First-principles data

Task: estimate the PBEsol+D3(BJ)-ATM result for Sr3PBr3 in Pm-3m.
Answer: V/N 31.6 Å^3/atom

Task: estimate the MEAM (force field) result for Ni$_5$Ti in Cmmm, orthorhombic (ε_[001] = -1%, uniaxial).
Answer: V/N 11.6 Å^3/atom

Task: estimate the BEEF-vdW result for Co$_4$Si in I4/m, tetragonal (ε_[001] = -0.5%, uniaxial).
Answer: electronic density of states near the Fermi level (within about 0.2 eV) 1.307 states/eV per atom, spin polarization around the Fermi energy -61.70 % and largest local magnetic moment (spin contribution) 1.243 μ_B

Q: What does DFT (r2SCAN) give for RuW$_2$Ta$_3$ in P4/mmm, tetragonal?
A: The cell length a is 3.200 Å, the cell parameter along the c axis is 9.651 Å, the D$_{calc}$ is 17.00 g/cm³ and the average distance from each atom to its closest neighbor is 2.772 Å.